Crystal	Symmetry	System	Theory	Result
monoclinic Ag₆MnFe₂O₆	C2/c	-	PBE+U	volume per atom 14.2 Å^3/atom
GeSc₂Te₄	-	2D slab	DFT (PBE)	calculated min. direct gap 1.133 eV
rhombohedral Fe₂Co₂Ni	R3m	fixed Fe₂Co₂Pt cell	r2SCAN meta-GGA	mean density of states in a window of roughly ±0.2 eV centred on E_F 0.909 states/eV per atom; spin polarisation in the vicinity of the Fermi level -70.32 %; highest spin moment of any atom 3.032 μ_B
monoclinic Ni₂PAsSe₆	Cm	under biaxial strain of -3.6% in the (001) plane	rev-vdW-DF2	calculated E_g 0.00 eV